DFT results

Within DFT (r2SCAN), monoclinic Mo3W2V2 in C2/m is found to have an interband part of Im ε(ω) at a photon energy of 3 eV of 21 and an interband part of Im ε(ω) at a photon energy of 5 eV of 20.

tetragonal ordered Ba0.5Ca0.5RuGe in P4mm was studied in DFT (r2SCAN), where its NN Ru–Ge separation equals 2.47 Å, its NN Ca–Ru separation equals 2.98 Å and its NN Ba–Ru separation equals 3.33 Å.

monoclinic NbK2I4Br2 in C2/m was studied in r²SCAN+rVV10, where its electron band mass equals 2.10 m₀.

Within DFT (r2SCAN), Nb6WMo5 in Immm is found to have an average net Bader charge per Nb atom of 0.59 e, an average net Bader charge per W atom of -0.84 e and an average net Bader charge per Mo atom of -0.54 e.

Within r²SCAN+rVV10, orthorhombic UPb2AgS5 in Cmc2_1 is found to have an energy offset ΔE to the next same-spin valence band of 0.00 eV.

Within DFT (r2SCAN), tetragonal PtPd2Ge in P4/mmm is found to have a L* (CIELAB colour) of 85, a CIE 1976 a* coordinate of 0.00, a colour coordinate b* of 1 and a chroma in the CIE L*a*b* colour space of 1.

Within DFT (r2SCAN), tetragonal Zr4CN in I4_1md is found to have an unscreened intraband plasma energy of 3.32 eV, a lowest unscreened intraband plasma energy over electric-field directions of 3.24 eV, a lowest plasmon energy of 17.36 eV, a percentage of solar radiation absorbed by an opaque slab of 51 %, a light transmittance τv of a 10 nm layer of 35 % and a width of the hyperbolic region of 0.00 eV.

Within r²SCAN+rVV10, rhombohedral Bi3SnY8Te4 in R-3m is found to have a ratio of absorption cross-section to particle volume for a small sphere suspended in water at wavelengths of 400 to 700 nm of 13 μm²/μm³ and a ratio of absorption cross-section to particle volume for a small sphere suspended in water at wavelengths of 700 to 1350 nm of 11 μm²/μm³.